Crystal; Case; Method; ⟨d(Al)⟩ in the domain interior [Å]; ⟨d(Mg)⟩ in the domain interior [Å]; ⟨d(Ti)⟩ in the domain interior [Å]; lav(Al), domain wall [Å]; lav(Mg), domain wall [Å]; lav(Ti), domain wall [Å]
180° polarization domain wall on (112̄0) in wurtzite-structure Al₀.₇₅₀Mg₀.₁₂₅Ti₀.₁₂₅N; the armchair inversion boundary, one random arrangement of 240 sites; r²SCAN+rVV10; 1.898; 2.045; 1.921; 1.894; 2.035; 1.917